Calculations on MgGeO₃ in P2₁/m, monoclinic with SevenNet-0+D3(BJ) (machine-learned potential) yield an E_f of -2.21 eV atom⁻¹. Measurements on MgGeO3 (phase not stated) find a formation enthalpy of -1208.3 kJ/mol (298 K).
With LDA, we obtain for RuCuIr₂ in Fm3̄m, cubic (remark: doubtful) an E_f of 0.45 eV atom⁻¹.